First-principles data

the gas-phase dissociative ionization e⁻ + TaF5(OMe2) → TaF5 + Me2O⁺ + 2 e⁻ / B2GP-PLYP-D3(BJ)//ωB97X-D3(BJ) (remark: not checked against measurements) / thermodynamic threshold energy at 0 K: 11.01 eV